Simulation summary

When an ordered alloy with C substituting for 1 of 8 Al atoms in aluminum nitride (space group P6_3mc) (wurtzite structure, neutral Al7CN8 supercell, space group Cm, uniaxial tension along [0001], all other stress components relaxed) is calculated with HSE06 on r2SCAN geometries (remark: the cell distorts with no load, and only one orientation of that was followed; on a coarse k-mesh that may miss the band edges), the E_g at the highest stress reached in r2SCAN (highest filled to lowest empty state, 0 if the impurity supplies carriers) is 1.27 eV.

When germanium telluride (space group R3m) (polar rhombohedral structure, in compression along [10-10], other stresses relaxed) is calculated with DFT (r2SCAN) (remark: on a k-mesh that may miss the band edges; past the first instability in r2SCAN), the computed band gap at 24% compressive strain is 0.00 eV.

We ran DFT (r2SCAN) on an ordered alloy with N substituting for 1 of 8 P atoms in indium phosphide (space group F-43m) (neutral In8P7N supercell, space group F-43m, uniaxial tension along [111], all other stress components relaxed) (remark: on a k-mesh that may miss the band edges) and found that its computed E_LUMO − E_HOMO at tensile strain ε = 10% (0 in case of carrier doping by the impurity) is 0.00 eV.

When an ordered alloy with N on 1 of 8 As sites in GaAs (space group F-43m) (neutral Ga8As7N cell of symmetry F-43m, in tension along [111], other stresses relaxed) is calculated with DFT (r2SCAN) (remark: the structure may change to another form before the highest stress; on a k-mesh that may miss the band edges), the computed E_LUMO − E_HOMO at tensile strain ε = 20.3% (0 in case of carrier doping by the impurity) is 0.00 eV and the computed E_LUMO − E_HOMO at tensile strain ε = 21.6% (0 in case of carrier doping by the impurity) is 0.00 eV.